## gas-phase dissociation AsH(NEt2)2⁻ → AsH(NEt2) + NEt2⁻
ωB97M-V//ωB97X-D3(BJ) results
remark: not checked against measurements; the ion is at best metastable
dissociation energy at 0 K: 0.98 eV

## substitutional Cl on the O site in amorphous In-Ga-O (In:Ga = 1:5), avg. over sites
HSE06 (relaxed in HSE06) results
remark: a learned potential made the glass; not checked against measurements; the sites that gave a value needn't be typical
ΔE_rxn of O vacancy filling (½Cl2 reference, charge +2 → +1, E_F = E_C, negative when favored): -2.20 eV

## monoclinic ZrO2, (N_O + Al_Zr) complex, charge +3, at a 3-fold site of O, C1 symmetry, local vibrational mode: the highest of 2, mainly a stretch of O-N
RPBE at r2SCAN's lattice results
remark: its lab check passed, but had no case like this
harmonic frequency calculated in the 72-atom host supercell with one k-point: 1217 cm^-1

## missing Ge atom close to the Al2O3/Ge(001) heterointerface, 0.6 Å into the Ge from interface 1, the upper (001) face of Ge against Al2O3, at a site bonded to 2 Ge + 2 O
TASK results
remark: one site in one model; includes a wider rearrangement of the stack; the carrier is trapped on other atoms nearby; its rebonding leaves an atom further out short of a bond; not converged with the cell's size; the same calculation in HSE06 missed its lab check
effective correlation energy U_eff at charge state -1: 1.00 eV

## the reaction Mo(CO)5* → Mo(CO)4* + CO* on Si-terminated Mo5Si3(110)
rev-vdW-DF2 results
length of the breaking Mo-C bond in the transition state: 3.82 Å
imaginary frequency of the transition state (magnitude, rigid slab): 11 cm^-1
q_Bader(ads) at the TS: -0.51 e
E_ZPE(TS) − E_ZPE(IS): -0.01 eV

## Si–Si cleavage step in silicon wet etching by aqueous HF2⁻ with NH4⁺ (cluster model SiH(SiH3)(OH)-SiH3), 1 M pre-complexed etchant, +3 explicit H2O, associative route
LC-ωPBE-D3(BJ)/SMD//B3LYP-D4 results
remark: this method missed its lab check
Δ‡G at 25 °C (greatest increase from the reactants or any preceding local minimum): 97.2 kJ mol⁻¹
log10 of the per-bond transition state theory rate in s⁻¹ at 25 °C with 1 M preformed etchant complex: -4.2

## polar orthorhombic HfO2 (No. 29) with 3.12% of the anions replaced by N and 1.56% of the O sites vacant to balance charge, constrained to polar-phase (111) (ε_biaxial = +2%), own most stable orientation, Hf32O61N2 per cell
LDA results
remark: not checked against measurements
shortest pseudocubic lattice parameter: 5.021 Å
intermediate-length cell edge in the pseudocubic setting: 5.043 Å
maximum pseudocubic lattice parameter: 5.233 Å

## missing oxygen atom in amorphous In-Ta oxide with an In-to-Ta atomic ratio of 5:1, site average, E_F at the conduction-band edge, referenced to ½O2
HISS results
remark: a learned potential made the glass; not checked against measurements; single trapped electrons weren't searched, and may be lower in hybrids
defect formation energy, q = +2: 3.58 eV

## amorphous InZnO_x (In/Zn = 1/5), O atom (neighbours Zn at 1.89 Å (which has 4 O), Zn at 1.92 Å (4 O), Zn at 1.95 Å (4 O), Zn at 2.39 Å (5 O)), defect-free, melt-quenched sample 2, broadened by 1 eV, energy scale aligned to the experimental peak of ZnO
LAK with a full core hole on r2SCAN geometries results
remark: such values missed their lab check; a learned potential made the glass
X-ray absorption onset E_onset at the O K edge (0.25 Mb criterion): 531.71 eV
O K-edge absorption centroid position in the 528–548 eV window: 538.41 eV
position of the 1st of 2 absorption peaks at the O K edge: 533.9 eV
position of the 2nd of 2 oxygen K-edge absorption peaks: 537.3 eV

## amorphous Ga-Zn oxide (Ga:Zn = 2:1), Zn atom (bonded to 5 O; to 6 O without the defect; 3.00 Å from the defect) at interstitial H (charge -1; as H on metal; nearest metals Ga at 1.7 Å, Zn at 1.8 Å, Ga at 2.2 Å, Zn at 3.0 Å and Ga at 3.1 Å)
r2SCAN results
remark: not checked against measurements; a learned potential made the glass; usually not the lowest form at this charge; without the cell's charged background, about 0.2 eV higher per unit of positive charge; with the core hole its sign may differ
Zn 1s XPS binding energy shift (initial-state approximation) referenced to the mean of all Zn sites in the defect-free film: -0.07 eV
initial-state Zn 1s core-level shift (CLS) from the same atom's binding energy in the pristine structure: -0.09 eV

## amorphous oxide with a metal composition of In:Ga:Zn = 1:4:1, O atom (bonded to 1 In, 1 Ga and 1 Zn; 2.44 Å from the defect) at interstitial H (charge -1; as H on metal; nearest metals Zn at 1.7 Å, In at 1.8 Å, Ga at 2.8 Å, Ga at 2.9 Å and Ga at 3.4 Å)
HSE06 on r2SCAN geometries results
remark: such values missed their lab check; a learned potential made the glass; usually not the lowest form at this charge; the sign means little, as η is near 1
nuclear quadrupole coupling constant C_Q of ¹⁷O: -3.93 MHz

## ZnInGaO4 (R3m, no. 160), Pt_Ga, ordered model, charge 0, 1 unpaired electron, N_d = 1·10²⁰ cm⁻³, T = 300 K, relaxation-time approx.
HSE06 (partly with r2SCAN force constants) + T-matrix and Boltzmann transport results
remark: the same calculation in r2SCAN missed its lab check; leaves out scattering by the defect's spin or reorientation; the real, disordered material conducts heat much less well
frequency at which the cumulative κ_L reaches 50% of its total: 1.3 THz
phonon mean free path Λ corresponding to a normalized cumulative thermal conductivity of 50%: 190 nm

## a shorted capacitor of wurtzite Al0.67Sc0.33N (0001) between Pt(111) electrodes, 8 cation planes thick, ordered alloy with zigzag chains of the rarer cation, fcc Pt strained to fit the film, single domain, with 1/3 F added for each outermost cation at its top interface, polarized toward the top interface
RPBE on r2SCAN+rVV10 geometries results
remark: not checked against measurements
change in electron barrier height at the top interface relative to the stoichiometric interface: -1.19 eV

## AlN(10-10) with all top-layer Al and N atoms singly terminated by NH2 and H, respectively, etch step *Al + *NH + HF(g) + HF(g) → *Al-F + *NH-H + HF(g) (HF splitting its H-F bond over Al and NH, with a second HF as the proton's relay), 0.93 nm² surface cell
HSE06-D3(BJ)//r2SCAN+rVV10 results
calculated electronic band gap of the thin slab prior to the step, with surface states included: 4.91 eV
slab valence band maximum (VBM) including surface states, relative to vacuum, before reaction: -5.93 eV
E_LUMO − E_vac of the slab before reaction: -1.01 eV

## Co diffusion along the Σ13 (510)[001] symmetric tilt grain boundary in fcc Cu
r2SCAN results
remark: this method missed its lab check
substitutional Co energy relative to the most stable Co site there: 0.00 eV
relative energy of the substitutional Co–vacancy pair on Cu sites, referenced to the most stable Co state there: 0.30 eV
interstitial or interstitialcy Co defect energy, with the most stable Co state there as zero: 0.32 eV

## F transfer from Al(CH3CH(CH2)CH3)F* to the Al-terminated D023-ZrAl3(110) surface, forming Al(CH3CH(CH2)CH3)* + F*
rev-vdW-DF2 results
length of the breaking Al-F bond in the transition state: 3.42 Å
imaginary frequency of the transition state (magnitude, rigid slab): 76 cm^-1
q_Bader(ads) at the TS: -0.98 e
E_ZPE(TS) − E_ZPE(IS): -0.02 eV

## bare (110)-oriented NiAl surface, ordered monolayer of the alkyne C20H38 (R-C≡CH → RCC* + ½ H2, R = octadecyl), molecules packed at 3.46 per nm², 2 to a cell
BEEF-vdW on rev-vdW-DF2 geometries results
remark: not checked against measurements
per-molecule reaction energy ΔE_r (from the uncoated surface and gaseous reactant, ΔE_r < 0 favorable): -1.82 eV
work function Φ of the uncoated substrate: 4.91 eV

## Ga2O3 in the amorphous phase, Ga atom (bonded to 4 O at 1.83 to 1.87 Å), defect-free, melt-quenched sample 5
HSE06 on r2SCAN geometries results
remark: such values missed their lab check; a learned potential made the glass
⁷¹Ga C_Q: -19.1 MHz

## gas-phase insertion pathway from SnCl2 + SiHCl to Sn(SiHCl2)Cl
PW6B95-D3(BJ)//ωB97X-D3(BJ) results
ΔH_rxn at 298 K: -154.7 kJ mol⁻¹

## dimerized Ge(100)-(2×1) with one terminal Ge-H bond per dimer atom, etch step (*Ge)2(*GeH)Ge• + CCl4(g) → (*Ge)2(*GeH)GeCl + CCl3(g) (the dangling bond taking Cl from CCl4), 1.28 nm² surface cell
r2SCAN+rVV10 results
remark: its k-points omit Γ, so the gap may be too wide
calculated electronic band gap of the thin slab prior to the step, with surface states included: 0.75 eV
calculated electronic band gap of the thin slab in the transition structure, with surface states included: 0.68 eV
calculated thin-slab band gap including surface states after the reaction step and removal of any gaseous product: 1.39 eV

## the gas-phase dissociation NiCl2(tmeda) → NiCl(tmeda) + Cl, tmeda: tetramethylethylenediamine
B2GP-PLYP-D3(BJ)//ωB97X-D3(BJ) results
remark: not checked against measurements
bond cleavage energy at 0 K: 3.16 eV

## amorphous oxide with a metal composition of In:Ga:Zn = 1:3:6, Zn atom (with a share of the trapped electrons; neighbours O at 2.00, 2.02 and 2.05 Å; nearest metal Zn at 2.53 Å; 1.69 Å from the defect) at an O vacancy (charge 0; the missing O was bonded to 1 Ga and 3 Zn; nearest metals Zn at 1.7 Å, Zn at 1.7 Å, Zn at 1.9 Å, Ga at 2.1 Å and Ga at 3.3 Å)
LAK ΔSCF on r2SCAN geometries results
remark: not checked against measurements; a learned potential made the glass
Zn 2p BE shift vs. mean Zn BE of the defect-free film: -0.10 eV

## hydroxylated (-111) surface of monoclinic HfO2 with 2.3 terminal and 2.3 bridging OH groups per nm², C atom (in C12H14Hf; bonded to 3 H and C; 1.1 Å above the adsorbate-free surface's top heavy atom) of the adsorbed product of the step O-H* + O-Hf(MeCp)2(OMe)* → (O)2Hf(MeCp)2* + MeOH (earlier: Hf(MeCp)2Me(OMe) binds at O-H and loses Me as CH4), surface coverage 0.76 nm⁻²
HSE06 ΔSCF on r2SCAN+rVV10 geometries results
remark: not checked against measurements; the product may have lower forms
core-level C 1s binding-energy shift (relative to C bonded to 3 H and C in gaseous Hf(MeCp)2Me(OMe)): -0.18 eV

## Hf(HF)NF on Hf/N-terminated HfN(100)
optB88-vdW//rev-vdW-DF2 results
remark: the same calculation in rev-vdW-DF2 missed its lab check; some starts fell apart, so it may be short-lived
E_f (vs. Hf(s), HF(g), NH3(g), H2(g)): -3.51 eV